formula; system; theory; remark; size of the quadrupole coupling C_Q of ²H (mean over the 9 sites where it's bonded to 2 In) [MHz]; size of the quadrupole coupling C_Q of ²H (mean over the 7 sites where it's bonded to 1 In and 1 Ga) [MHz]; size of the quadrupole coupling C_Q of ²H (mean over the 12 sites where it's bonded to 1 In and 1 Zn) [MHz]; size of the quadrupole coupling C_Q of ²H (mean over the 10 sites where it's bonded to 2 Zn) [MHz]
amorphous InGaZnO4; H on metal at interstitial H (charge -1); LAK on r²SCAN geometries; "such values missed their lab check, which had only other elements; a learned potential made the glass; some sites aren't minima in HSE06; some sites include a lasting rearrangement of the glass; most sites probably have a lower form"; 0.060; 0.062; 0.065; 0.065